Computed values

Task: estimate the r²SCAN result for rhombohedral magnesium indium tin oxide (MgIn2SnO6) [R3].
Answer: lattice parameter a 5.388 angstrom, lattice constant c 14.31 angstrom, ρ 6.492 g/cm^3, mean nearest-neighbour (NN) spacing 2.067 angstrom and average distance from In to its 6 nearest neighbors 2.200 angstrom